DFT results

We ran r2SCAN+U on Sr(VO)₂(PO₄)₂ [Fdd2, No. 43] and found that its energy of formation is -2.73 eV/atom.
We ran DFT-r2SCAN on HfTaC₂ [R3̄m, No. 166] and found that its energy of formation is -0.94 eV/atom.
When PbTe₂ [I4/mcm, No. 140] is calculated with r2SCAN+rVV10, the energy of formation is -0.28 eV/atom.
When cubic perovskite LAO is calculated with DFT-r2SCAN, the energy of formation is -3.61 eV/atom. When LaAlO3 (perovskite, R-3c) is measured, the formation enthalpy is -1801.6 kJ/mol (298 K).